At the HSE06 level, RbBaNbO4 (Pnma, no. 62) shows a calculated band gap of 5.87 eV.